Computed values

Within r2SCAN+rVV10 on rev-vdW-DF2 geometries, an ordered monolayer of the silanetriol C11H26O3Si (O-H* + R-Si(OH)3 → O-Si(OH)2R* + H2O, R = undecyl) on 4H-SiC(0001), with one OH on each top Si atom (remark: this kind of calculation missed its lab check; on the hexagonally stacked one of this polytype's two terraces; the silanes aren't cross-linked) is found to have a grafting density σ with minimum energy per molecule (σ = 3.49, 4.07 or 4.88) of 4.07 molecules/nm².

An ordered monolayer of the amine C18H39N (R-NH2 → RNH2*, R = octadecyl) on adsorbate-free Rh(111) surface was studied in rev-vdW-DF2 (remark: this kind of calculation missed its lab check), where its grafting density σ with minimum energy per molecule (σ = 4.02, 4.6 or 5.36) equals 4.02 molecules/nm².

Within BEEF-vdW on rev-vdW-DF2 geometries, an ordered monolayer of the thiol C6H6S (R-SH → RS* + H*, R = phenyl, H* on a surface anion) on bare AlN(10-10) (remark: this kind of calculation missed its lab check) is found to have a grafting density σ with minimum energy per molecule (σ = 2.59, 3.24 or 4.32) of 3.24 molecules/nm².

An ordered monolayer of the thiol C12H10S (R-SH → RS* + H*, R = biphenyl-4-yl, H* on a surface anion) on clean GaN(10-10) surface was studied in optB88-vdW on rev-vdW-DF2 geometries (remark: this kind of calculation missed its lab check), where its grafting density σ with minimum energy per molecule (σ = 2.43, 3.04 or 4.06) equals 2.43 molecules/nm².

Within rev-vdW-DF2, an ordered monolayer of the phosphonic acid C6H7O3P (R-PO(OH)2 → RPO3H* + ½ H2, R = phenyl) on adsorbate-free Cu(110) surface (remark: this kind of calculation missed its lab check; at one density or more, a proton has passed between the heads, so the equation gives their average form) is found to have a grafting density σ with minimum energy per molecule (σ = 3.19, 3.72 or 4.46) of 3.72 molecules/nm².

Within r2SCAN+rVV10 on rev-vdW-DF2 geometries, an ordered monolayer of the phosphonic acid C12H11O3P (R-PO(OH)2 → RPO3H* + H*, R = biphenyl-4-yl, H* on a surface anion) on uncoated rutile-phase SnO2(110) (remark: this kind of calculation missed its lab check; sensitive to the slab's thickness; at one density or more, not every molecule is bonded to the surface; at one density or more, protons moved, so the layer isn't quite the equation's product; at one density or more, a proton has passed between the heads, so the equation gives their average form) is found to have a grafting density σ with minimum energy per molecule (σ = 2.33, 3.11 or 4.66) of 2.33 molecules/nm².

Within rev-vdW-DF2, an ordered monolayer of the alcohol C8H18O (R-OH → RO* + H*, R = octyl, H* on a surface anion) on bare tetragonal SrTiO3(001), SrO-ended (remark: this kind of calculation missed its lab check) is found to have a preferred areal density based on per-molecule energy (3.3 versus 4.95) of 3.30 molecules/nm².

An ordered monolayer of the phosphonic acid C12H24F3O3P (R-PO(OH)2 → RPO3H* + ½ H2, R = 12,12,12-trifluorododecyl) on clean NiAl(110) surface was studied in rev-vdW-DF2 (remark: this kind of calculation missed its lab check), where its grafting density σ with minimum energy per molecule (σ = 2.89, 3.46 or 4.33) equals 4.33 molecules/nm².